{"formula": "SnGe2O6", "sg": "No. 5", "xc": "MACE-MPA-0 (machine-learned potential)", "remark": "doubtful: the cell and its end members may not have kept one structure", "ΔE_mix vs. R32 GeO2 and R32 SnO2 [meV atom⁻¹]": -7.273}